First-principles data

V2Pt3Zn (P4/mmm), -1.5% uniaxial strain along [001] / SevenNet-l3i5 (machine-learned potential) / volume 14 Å³ per atom
ordered Cd0.75Hg0.25S0.5Te0.5 (P3m1) / DFT-LDA / elastic constant C44 11.98 GPa / Hill-averaged Poisson ratio 0.370 / longitudinal sound velocity v_l (polycrystalline) 3.411 km/s / transverse sound velocity v_t of the polycrystalline aggregate 1.548 km/s / Debye temperature from elastic constants 169.3 K
ordered Zr0.5Ti0.5Ir3 (P4/mmm) / MN15-L / density of states N(E) averaged over approximately E_F ± 0.2 eV 0.656 states/eV per atom
AsCaMgPSr (Cmc21) / GGA-PBEsol (remark: doubtful) / mean electronic dielectric constant ε_∞ 8.850 / orientationally averaged refractive index in the long-wavelength limit 2.975
Al3AsGaN3 (Amm2) / HSE06 hybrid DFT / density of states N(E) averaged over approximately E_F ± 0.2 eV 0.051 states/eV per atom
AlGa3N3Sb (Cm), +2.4% biaxial strain in the (001) plane, other dimensions held / GGA-PBEsol / calculated band-gap energy 0.0 eV
Sc2TiZn (P4/mmm) / r2SCAN meta-GGA / volume 20 Å³ per atom
LiNbO3-type magnesium metasilicate, at 6 GPa / HSE06 hybrid DFT / calculated lowest direct band-gap energy E_dir 7.995 eV; vs observed: MgSiO3 (enstatite, Pbca) at ambient pressure: band gap = 8.8 eV (300 K, normal-incidence specular reflectance)
Cu4AlGaS6 (Cm) / GGA-PBEsol / longitudinal sound velocity v_l (polycrystalline) 5.558 km/s / transverse sound velocity v_t of the polycrystalline aggregate 2.667 km/s / Debye temperature from elastic constants 342.1 K
AlGa2P2Sb (Cm), +2% biaxial strain in the (100) plane, other dimensions held / r2SCAN meta-GGA (remark: without LO-TO splitting) / highest Γ-point phonon frequency 408 cm⁻¹
Zr2CuAs4 (P-4m2) / HISS / volume 18 Å³ per atom
ordered In0.5Ga0.25Al0.25Sb (Amm2) / GGA-PBEsol / Debye temperature from elastic constants 222.1 K